DFT results

| compound | case | method | remark | result |
|---|---|---|---|---|
| clean Mo(110) | ordered monolayer of the thiol C12H26S (R-SH → RS* + ½ H2, R = dodecyl), packing density 4.09 molecules/nm², 2 per supercell | rev-vdW-DF2 | not checked against measurements | average reaction energy per adsorbate (uncoated surface and gas as reference, negative = favourable) -3.43 eV; areal reaction energy ΔE/A (uncoated surface and gas as reference, ΔE < 0 favorable) -14.0 eV/nm²; work function of the unfunctionalized surface 4.83 eV |
| clean Cu(111) | ordered monolayer of the carboxylic acid C12H22O2 (R-COOH → RCOO* + ½ H2, R = undec-10-enyl), packing density 4.55 molecules/nm², 1 per supercell | rev-vdW-DF2 | not checked against measurements | average reaction energy per adsorbate (uncoated surface and gas as reference, negative = favourable) -1.41 eV; areal reaction energy ΔE/A (uncoated surface and gas as reference, ΔE < 0 favorable) -6.4 eV/nm²; work function of the unfunctionalized surface 5.06 eV |
| bare monoclinic HfO2(001) | ordered monolayer of the phosphonic acid C10H6F17O3P (R-PO(OH)2 → RPO3H* + H*, R = 1H,1H,2H,2H-perfluorodecyl, H* on a surface anion), 1.9 molecules per nm², 1 per cell | optB88-vdW on rev-vdW-DF2 geometries | not checked against measurements; protons moved, so the layer isn't quite the equation's product; includes a rearrangement of the surface; the reference surface relaxed to a lower form | average reaction energy per adsorbate (uncoated surface and gas as reference, negative = favourable) -5.37 eV |
| clean Ru(0001) | ordered monolayer of the phosphonic acid C6H7O3P (R-PO(OH)2 → RPO3* + H2, R = phenyl), packing density 3.97 molecules/nm², 2 per supercell | BEEF-vdW on rev-vdW-DF2 geometries | not checked against measurements | average reaction energy per adsorbate (uncoated surface and gas as reference, negative = favourable) -1.81 eV; work function of the unfunctionalized surface 5.24 eV |